Computed values

WC gives intermetallic Li2Ag in P6/mmm, No. 191 (in the Li2Pt lattice) a density of states within about 0.2 eV of the Fermi level of 0.321 states/eV per atom, a mean Fermi velocity of 7.724 10⁵ m/s, a Drude plasma energy (mean over directions) of 6.973 eV, a Drude plasma energy (in the basal plane) of 6.992 eV, a Drude plasma energy (along c) of 6.936 eV and a resistivity times mean free path, ρλ (mean over directions) of 9.031 10⁻¹⁶ Ω m².
PW91 gives WNb4C5 in R-3m a density of states within about 0.2 eV of the Fermi level of 0.408 states/eV per atom.
SCAN gives α-MnAs in P63/mmc a density of states within about 0.2 eV of the Fermi level of 0.435 states/eV per atom, a mean Fermi velocity of 5.556 10⁵ m/s, a spin polarisation near the Fermi level of 4.40 % and a largest spin moment on one atom of 3.579 μB. When it is measured, the ordered moment is 3.5 μB (NiAs type, powder, for Mn, 130 K, magnetic form factor extrapolated to zero scattering vector, neutron diffraction).
optB88-vdW gives molybdenum phosphide (MoP) in Cmcm, No. 63 a density of states within about 0.2 eV of the Fermi level of 0.609 states/eV per atom and a mean Fermi velocity of 5.034 10⁵ m/s.
DFT (PBEsol) gives Sr2Fe2O5 in P4/mmm (spins ferromagnetic) a density of states within about 0.2 eV of the Fermi level of 0.318 states/eV per atom, a spin polarisation near the Fermi level of -74.73 % and a largest spin moment on one atom of 3.263 μB. Experiment gives Sr2Fe2O5 (Pnma) an ordered moment of 4.5 μB (for Fe, 77 K).
WC gives Ti2Hf2CN3 in R3m, No. 160 a density of states within about 0.2 eV of the Fermi level of 0.362 states/eV per atom.
r2SCAN meta-GGA gives HfWN2 in P-6m2 (+4.5% shear strain between [0001] and [11-20]) a density of states within about 0.2 eV of the Fermi level of 0.118 states/eV per atom, an energy relative to the unstrained cell of 13.34 meV/atom and a shear stress of 8.595 GPa.
DFT (PBE) gives hexagonal ZrP in P63/mmc a density of states within about 0.2 eV of the Fermi level of 0.280 states/eV per atom.
DFT (PBEsol) predicts that a sheet of MoReSe4 (on the lattice of MoReS4) has a density of states within about 0.2 eV of the Fermi level of 0.372 states/eV per atom.
DFT (PBE) gives ordered Si1.5Sn0.5C in I-4m2, No. 119 (pressurized to 20 GPa) a density of states within about 0.2 eV of the Fermi level of 0.336 states/eV per atom.
WC predicts that intermetallic TiMoAl2 in Pmmm, No. 47 (pressurized to 3 GPa) has a density of states within about 0.2 eV of the Fermi level of 0.553 states/eV per atom.
r2SCAN meta-GGA predicts that Pd2GeSi in P21/m has a density of states within about 0.2 eV of the Fermi level of 0.277 states/eV per atom.
DFT (PBEsol) gives LaGe2TaO6 in P4/mmm, No. 123 a density of states within about 0.2 eV of the Fermi level of 0.283 states/eV per atom.
DFT (PBE) predicts that intermetallic WRe7 in Pmmm, No. 47 (+3% uniaxial deformation along [100]) has a density of states within about 0.2 eV of the Fermi level of 0.812 states/eV per atom.
RPBE predicts that fcc Ir in Fm-3m has a density of states within about 0.2 eV of the Fermi level of 0.967 states/eV per atom and a mean Fermi velocity of 7.605 10⁵ m/s.
TPSS gives TiMoN in P3m1 (on the lattice of TiMoC) a density of states within about 0.2 eV of the Fermi level of 0.464 states/eV per atom and a mean Fermi velocity of 4.693 10⁵ m/s.
DFT-LDA predicts that Bi2SnInCu2Pd2 in P3m1, No. 156 (shear strain of +3.38% between the [1-100] and [0001] directions) has a density of states within about 0.2 eV of the Fermi level of 0.347 states/eV per atom, an energy relative to the unstrained cell of 3.877 meV/atom and a shear stress of 1.842 GPa.
DFT (PBEsol) predicts that intermetallic FeNi5 in P-3m1, No. 164 (pressurized to 6 GPa) has a density of states within about 0.2 eV of the Fermi level of 1.350 states/eV per atom, a spin polarisation near the Fermi level of -73.99 % and a largest spin moment on one atom of 2.522 μB.
DFT (PBEsol) predicts that L12 Pd3Pt (in the MnPd3 lattice) has a density of states within about 0.2 eV of the Fermi level of 1.824 states/eV per atom and a mean Fermi velocity of 2.904 10⁵ m/s.
revPBE predicts that Na4AgAlSn2 in C2/m (remark: doubtful) has a density of states within about 0.2 eV of the Fermi level of 0.118 states/eV per atom.
r2SCAN meta-GGA gives CsCl-type ZnY (remark: doubtful) a density of states within about 0.2 eV of the Fermi level of 0.883 states/eV per atom and a mean Fermi velocity of 3.941 10⁵ m/s.
DFT (PBEsol) gives BaHg2PAs in P4mm a density of states within about 0.2 eV of the Fermi level of 0.123 states/eV per atom.
DFT (PBEsol) predicts that AgInV2O6 in P4/mmm (at 4 GPa) has a density of states within about 0.2 eV of the Fermi level of 0.390 states/eV per atom and a spin polarisation near the Fermi level of -5.11 %.
LAK gives intermetallic WMoCo3Ru3 in P-6m2, No. 187 a density of states within about 0.2 eV of the Fermi level of 0.616 states/eV per atom.